MnAlSi (manganese aluminum silicide) (I4mm), (110) face, film thickness 4.2 Å by r2SCAN meta-GGA (remark: doubtful) -> WF 4.3 eV